{"compound": "Si: silicon with 2 C and 1 H added, and 2 Si removed, in charge state +1, structure e3cf6d", "method": "DFT (r2SCAN)", "energy from the start [eV]": -0.09}